DFT results

Task: estimate the r²SCAN+SOC result for NbRu₃(100) [I4/mmm] (3.8 Å film).
Answer: density of states within about 0.2 eV of the Fermi level 1.619 states/eV per atom

Task: estimate the r2SCAN result for a thin (010)-oriented layer of Zr₂ZnAl (about 8 Å thick (on the ordered crystal's own axes), with Ga for the outermost Al).
Answer: density of states within about 0.2 eV of the Fermi level 1.033 states/eV per atom